1. gas-phase ion-pair formation e⁻ + WCl4(OiPr)2 → WCl3(OiPr)2⁺ + Cl⁻ + e⁻: B2GP-PLYP-D3(BJ)//ωB97X-D3(BJ) (remark: not checked against measurements) thermochemical threshold energy at 0 K 6.20 eV
2. hydroxylated bixbyite In2O3(111) substrate with 3.4 × 10¹⁴ bridging OH groups/cm², surface In atom (bonded to 5 O; 1.5 Å below the adsorbate-free surface's top heavy atom) beside the adsorbed product of the step O-InMe2* + H2O → O-InMe(OH)* + CH4 (earlier: InMe3 binds at O-H and loses Me as CH4), coverage 0.56 per nm²: r²SCAN ΔSCF on r²SCAN+rVV10 geometries (remark: its lab check passed, but had no case like this; the product may have lower forms) core-level In 3d5/2 binding-energy shift (relative to the substrate's own line) 0.51 eV, initial-state part of the In 3d5/2 shift (relative to the substrate's own line) 0.46 eV, final-state (screening) part of the In 3d5/2 shift (relative to the substrate's own line) 0.05 eV
3. GeSe2 in the amorphous state, reaction Se-Se + HCl → Se-Cl + H-Se of one molecule with one Se-Se bond, at one 2.34 Å bond picked for a low transition state and for a low product, with the attacked Se bonded to 1 Se and 1 Ge, and the leaving Se to 1 Se and 1 Ge at an angle of 101° to the bond: r²SCAN+rVV10 (remark: barely checked against measurements; a learned potential made the glass; other bonds change too; probably about 0.2 eV too low, to judge by coupled cluster on molecules; the highest of 2 saddles; the attacked bond doesn't fully break; counted from a lower form of the glass) transition-state energy (relative to the free gas and the empty glass) 0.97 eV
4. ruthenium interstitial in amorphous Ge2As3Se5, charge -1, mean over cells' lowest sites: r²SCAN (remark: a learned potential made the glass; the guest binds to a flaw of the glass in some cells) Bader charge of Ru 0.24 e, net spin moment 1 μB